crystal, symmetry, system, functional, remark, result
AlCl adsorbed on Al-terminated RuAl(100), -, -, RPBE//rev-vdW-DF2, the same calculation in rev-vdW-DF2 missed its lab check, "adsorption energy (negative if bound) -1.08 eV; formation energy (against Al(s), HCl(g) and H2(g)) -0.74 eV"
beta-silicon nitride, "P63/m, #176", "P_N, on the 6h site with 3 Si neighbours at a mean 1.74 Å", G0W0 from r²SCAN + r²SCAN relaxation energies, a charge may not be stable; the carriers may be the host's own; the host's gap may be too narrow; not converged with the cell's size; not checked against measurements, transition level above valence band (+2/+1) 0.30 eV
bare Co(0001), -, "ordered monolayer of the phosphonic acid C11H23O3P (R-PO(OH)2 → RPO3H* + ½ H2, R = undec-10-enyl), 4.76 molecules per nm², 1 per cell", rev-vdW-DF2, this kind of calculation missed its lab check; such changes were mostly too negative, change in work function on coating -1.34 eV
"Mo (110), bare", -, "reaction Mo(CO)6 → Mo(CO)5* + CO* at a full inhibitor layer of HCOOH (bound by HCOOH → CHO2* + ½ H2; 7.2 per nm²), less one molecule per cell,, 1.54 nm² cell", optB88-vdW//r²SCAN+rVV10, "not checked against measurements; the inhibitors move aside, over an unknown barrier; the top may be a constrained point on the way into the layer", "transition-state energy (relative to the separated reactants) 1.07 eV; shift of the transition-state energy by the inhibitor (inhibited less uninhibited surface, each at its best site) 5.39 eV"